DFT results

r2SCAN meta-GGA gives hexagonal BaGe₃ in P6₃/mmc an imaginary part of the interband dielectric function at 3 eV of 17 and an imaginary part of the interband dielectric function at 5 eV of 7.1.
r2SCAN shifted to the HSE06 gap gives rhombohedral Ba₂ScTaS₆ in R3̄m a computed optical absorption onset relative to E_g of 0.53 eV, a direct-transition absorption onset at α = 10 × 10⁴ cm⁻¹ of 1.95 eV, a direct-transition absorption coefficient α(589 nm) of 17 per μm and an ideal solar cell efficiency η (thickness L = 0.5 μm, direct absorption) of 19.6 %.